DFT results

## Zr6CoIn2 (space group P-62m)
r2SCAN meta-GGA results
volume per atom: 21.6 Å³/atom

## CsBiHg2Br6 (space group Pc)
r2SCAN+rVV10 results
volume per atom: 34.2 Å³/atom

## (C2H6O)2(Br2) (space group C2)
r2SCAN+D4 results
volume per atom: 10.6 Å³/atom

## LiBaMn2As3 (space group Pmm2)
r2SCAN meta-GGA results
volume per atom: 23.1 Å³/atom